r²SCAN predicts that Sr2Ti3O8 in C2/m has a static dielectric constant of 84.0.
r²SCAN predicts that A-type lanthanum oxide has a static dielectric constant of 26.1. In the lab, it shows a static permittivity of 30 (approximate).
r2SCAN+U, with HSE06's ε∞ predicts that BaV4O9 in P2/c has a static dielectric constant of 16.9.
r²SCAN gives calcite-type zinc carbonate a static dielectric constant of 9.7. When it is measured, the static permittivity is 9.5 (smithsonite).
r2SCAN+rVV10 predicts that AgIn5Te8 in P-42m has a static dielectric constant of 12.5.
r²SCAN predicts that Mg3MoO6 in R3 has a static dielectric constant of 17.2.
r²SCAN predicts that ThNCl (thorium nitride chloride) in P4/nmm has a static dielectric constant of 22.6.
r2SCAN+D4 gives Cd(OH)Cl in P63mc a static dielectric constant of 7.8.
r2SCANh predicts that Li2SnSe3 in Cc has a static dielectric constant of 7.8.
HSEsol gives Ag2HgO2 in P43212 a static dielectric constant of 8.3.
HSE06 predicts that monoclinic GaAlO3 in C2/m has a static dielectric constant of 9.5.
HSEsol gives Mg2Si2As3P in C2 a static dielectric constant of 10.4.
HSEsol predicts that Cu2Ga2Te3Se in C2 has a static dielectric constant of 11.2.
r2SCANh gives BaBi2O6 in P-31m a static dielectric constant of 11.0.
r2SCANh gives anatase-type zirconia in I41/amd a static dielectric constant of 14.4. When ZrO2 (phase not stated) is measured, the static permittivity is 25 (approximate value).
r2SCANh predicts that CuGaTeSe in Cc has a static dielectric constant of 11.3.